DFT results

Q: What does r²SCAN give for V_In near the Al2O3/In0.5Ga0.5As(110) interface (2.6 Å into the In0.5Ga0.5As from interface 2, lower (110) In0.5Ga0.5As surface against Al2O3, 4 As nearest neighbours) (remark: one site in one model; shallow levels aren't counted; includes a wider rearrangement of the stack; the defect moves or rebonds away from this site)?
A: The charge state stable throughout the band gap of In0.5Ga0.5As is -1 e.